Simulation summary

ZrO2 (Pca2₁) doped with Ce at 6.25% of the cation sublattice, (111) thin film under -3% epitaxial strain, equal biaxial, one Zr30Ce2O64 SQS supercell, single-domain, Cartesian 1 along the longest lattice vector of the polar cell, 3 along +P with fluorite as the zero of polarization; DFT-r2SCAN (remark: not checked against measurements); elastic tensor component C44: 82 GPa; elastic tensor component C55: 83 GPa; elastic tensor component C66: 121 GPa
Be-doped polar orthorhombic HfO2 (Pca2₁) with Be on 3.12% of cation sites and charge-compensating vacancies on 1.56% of O sites, no applied stress, random alloy modelled by one Hf31BeO63 SQS, single-domain, axis convention: 1 the longest axis, 3 parallel to P on the fluorite-referenced branch; r2SCAN+rVV10 (remark: not checked against measurements); elastic tensor component C44: 93 GPa; elastic tensor component C55: 90 GPa; elastic tensor component C66: 129 GPa